Formula & Case & Theory & Remark & Arithmetic mean of the H-N ICOHP over added H atoms bonded to 1 N [eV] & Average covalent bond order ICOBI between H and N for newly added H bonded to 1 N \\
\hline
initially clean GaN(10-10) with 2.0 adsorbed HBr molecules per nm² & 0.99 nm² slab cell & r2SCAN+rVV10 & from a provisional projection & -8.60 & 0.83 \\